Calculated properties

## KBiTe2 [#166]
r²SCAN+rVV10 results
crystal elongation from the Wulff construction: 1.07
flatness of the Wulff construction: 1
average surface energy γ_avg of the Wulff particle: 0.32 J/m²
formation energy of a 5-nanometer particle: -0.627 eV per atom

## Mn3Sn2 (0 0 1) surface [#62]
the study of adsorption in BEEF-vdW (on RPBE's structures) results
BEEF-vdW ensemble spread of the O* binding energy: 0.25 eV

## LiScO2 [I41/amd]
r²SCAN results
elastic shear modulus: 87 GPa
Young's modulus (Y): 214 GPa

## NbGaSi (1 0 1) surface [#63]
r²SCAN results
surface formation energy: 1.81 J/m²

## MgGe2Te4 [#166], without spin polarization
r²SCAN+rVV10 results
E_form: -0.26 eV per atom

## Sc6Pt5Ge [#10]
RPBE results
adsorption energy of CO calculated with the RPBE functional: -0.829 eV

## Re2RhPt8 [#12], phosphorus in an interstitial position (P_i)
r²SCAN results
single-atom phosphorus binding energy in the host: -0.67 eV
ΔV on adding one P atom: 19.1 Å³
change in the cell's net magnetic moment due to a single phosphorus interstitial: 0.00 Bohr magnetons

## Ag3SeF2 [Immm], (103) surface
r²SCAN+rVV10 results
surface formation energy: 0.56 J/m²

## GdSnSbO6 [P312]
r²SCAN results
bulk modulus B_0: 153 GPa

## alpha-VIr
r²SCAN results
remark: the magnetic order is undecided
total magnetic moment per atom: 0.00 μ_B/atom

## Co3Ga2 [#166]
r²SCAN results
elastic shear modulus: 49 GPa
Young's modulus (Y): 131 GPa

## YPdSi (0 1 0) surface [#59]
r²SCAN results
E_vac − E_F: 2.27 eV